DFT results

* Co4Mn2SiGe [P4/nmm], 2 + 2 superlattice: DFT-PBEsol Voigt–Reuss–Hill shear modulus 112.1 GPa, isotropic Young's modulus in the Voigt–Reuss–Hill (VRH) scheme 290.3 GPa, polycrystalline Poisson's ratio ν (Hill average) 0.294, longitudinal acoustic velocity (polycrystalline average) 6.766 km s⁻¹, transverse elastic wave velocity in the polycrystal 3.652 km s⁻¹, θD from the mean sound velocity 545.4 K
* ZrNiCuAl [P-3m1]: MGGAC theoretical band gap Eg 0.0 eV